Calculated properties

At the rev-vdW-DF2 level, the band of the Hf-N stretch of N bonded to two C and Hf (mixed with the torsion of CH3 bonded to N; one mode per cell) at the reacting site after the step SiMe2(NMe2)2 → SiMe2(NMe2)* + NMe2* on clean (-111) facet of m-HfO2 (1.3 nm² cell) (remark: the product may have lower forms) shows a mean length of the stretching bonds of 2.088 Å.

According to r²SCAN+rVV10, the band of the Hf-Cl stretch of Cl bonded to Hf (the lower in wavenumber of 2 such; one mode per cell) at the reacting site after the step Si-O-H* + HfCl4 → Si-O-HfCl3* + HCl (earlier: SiCl4 binds at O-H and loses Cl as HCl, then H2O replaces the grafted group's Cl with OH, releasing HCl (three times)) on OH-terminated α-cristobalite SiO2(101) with 4.9 single Si-OH groups per nm² (1.6 nm² cell) (remark: the product may have lower forms) has a mean length of the stretching bonds of 2.395 Å and a Cartesian force constant between the bond's two atoms (along the bond) of 10.4 eV/Å².

At the r²SCAN+rVV10 level, the band of the symmetric C-H stretch of CH3 bonded to three Mo (one mode per cell) at the reacting site after the step GaMe3 → GaMe2* + Me* on clean (110) surface of molybdenum (1.1 nm² cell) (remark: the product may have lower forms) shows a mean length of the stretching bonds of 1.122 Å and a Cartesian force constant between the bond's two atoms (along the bond) of 23.3 eV/Å².

According to PBEsol, the band of the Hf-Cl stretch of Cl bonded to Hf (one mode per cell) at the reacting site before the step O-H* + (O)2HfCl2* → (O)3HfCl* + HCl (earlier: HfCl4 binds at O-H and loses Cl as HCl, then the grafted group loses Cl as HCl to another O-H) on surface-hydroxylated α-Al2O3(0001) with bridge-bonded OH at an areal density of 15.3 nm⁻² (1.4 nm² cell) has a mean length of the stretching bonds of 2.394 Å.

According to rev-vdW-DF2, the band of the symmetric N-H stretch of NH2 bonded to Hf (2 modes per cell) at the reacting site after the step N-Hf(NH2)(NMe2)2* + NH3 → N-Hf(NH2)2(NMe2)* + HNMe2 (earlier: Hf(NMe2)4 binds at N-H and loses NMe2 as HNMe2, then NH3 replaces the grafted group's NMe2 with NH2, releasing HNMe2) on β-Si3N4(0001) with 6.0 NH2 and 6.0 NH per nm² (1.5 nm² cell) (remark: the product may have lower forms) has a mean length of the stretching bonds of 1.022 Å.

At the rev-vdW-DF2 level, the band of the antisymmetric Si-C stretch of CH3 bonded to Si (mixed with the rock of CH3 bonded to Si; skeletal bend at Si bonded to two C, N and O; one mode per cell) at the reacting site before the step O-H* + O-SiMe2(NMe2)* → (O)2SiMe2* + HNMe2 (earlier: SiMe2(NMe2)2 binds at O-H and loses NMe2 as HNMe2) on amorphous InGaZnO4 with 6.9 OH per nm² (1.2 nm² cell) (remark: one small patch, and a learned potential made the glass) shows a mean length of the stretching bonds of 1.867 Å.

According to rev-vdW-DF2, the band of the antisymmetric Ru-C stretch of CH bonded to two C and Ru (mixed with the skeletal bend at CH bonded to two C and Ru; 2 modes per cell) at the reacting site after the step RuCp2 → Ru(C5H5)* + C5H5* on Ru(0001), with a quarter layer of O in hcp hollows (2×2) (1.0 nm² cell) (remark: another conformer than in r2SCAN+rVV10; the product may have lower forms) has a mean length of the stretching bonds of 2.186 Å.

According to PBEsol, the band of the Si-B stretch of BH2 bonded to Ge and Si (one mode per cell) at the reacting site after the step BH3(g) → BH2* + H* (at the two atoms of one dimer (bare Si and bare Ge)) on Si(001)-(2×1) surface terminated with hydrogen except at the reaction site (2.4 nm² cell) (remark: other bonds also changed, which the equation doesn't show; the product may have lower forms) has a mean length of the stretching bonds of 2.069 Å.